First-principles data

Within rev-vdW-DF2, the dissociation of Ir(CH2CHCH2)3* into Ir(CH2CHCH2)2* and CH2CHCH2* on the Ir(111) surface precovered with CH2CHCH2 at 3.1 nm⁻² (simulation cell of 1.61 nm² in the surface plane) is found to have a stretched Ir-C bond length in the TS geometry (bond breaking) of 2.89 Å, a magnitude of the imaginary frequency at the transition state in the rigid-slab approximation of 72 cm⁻¹, a net Bader charge of the adsorbate at the transition state of -0.11 e and a zero-point energy correction to the forward activation energy of -0.03 eV.